First-principles data

According to r²SCAN, a hexagonal Zn6Pt4La(20-21) slab (space group #187) has a surface energy γ of 1.18 J/m2.

At the r²SCAN level, hexagonal Ni7Ta (space group #187) shows a calculated E_gap of 0.00 eV.

Experiment gives Fe2B (I4/mcm) a band gap of 0 eV (a metal, no gap). According to GGA-PBEsol, tetragonal Fe2B (space group #140) has a calculated E_gap of 0.00 eV.

According to r²SCAN, monoclinic RuSc2Si2 (space group #12) has a mean formation energy of a set of vacancies of 2.37 eV.

At the r²SCAN level, hexagonal AlCuTm (space group #189) shows an atomic volume of 18.2 Å³ per atom.

According to r2SCAN+rVV10, averaged at 300 K, orthorhombic CdSmCsSe3 (space group #63) has a ⟨m_h*⟩ of 0.88 m_e.

At the HSE level, Ca3Al2O6 (space group R-3m) shows a calculated E_gap of 4.70 eV.

According to r²SCAN, tetragonal Ti8ON4 (space group #115) has a formation energy per atom of -1.70 eV per atom.